First-principles data

r2SCAN run on BeInAlSe3S (P1) finished: average volume per atom = 23.4 Å^3/atom
PBEsol run on CdZn3Mg2Se6 (P1) finished: average nearest-neighbor distance around Cd (CN = 4) = 2.621 Å
Stillinger-Weber (force field) run on HgZnSe2 (Cm), +2% uniaxial deformation along [001], cell otherwise fixed finished: energy relative to the unstrained structure = 2.704 meV atom⁻¹, longitudinal stress in uniaxial tension (+) or compression (−) = 1.729 GPa
PBEsol run on CuGeSb (P213) (remark: without LO-TO splitting) finished: highest Γ-point phonon frequency = 215 cm-1